| Formula | System | Method | Remark | Shortest bond from adsorbate O to surface Hf [Å] | Shortest bond from adsorbate O to surface O [Å] |
|---|---|---|---|---|---|
| O* on a-HfO<sub>2</sub>, OH density 6.7 nm⁻² | adsorbate density 0.84 nm^-2 | r²SCAN+rVV10 | one small patch, and a learned potential made the glass; a bond of the surface opens | 2.15 | 1.47 |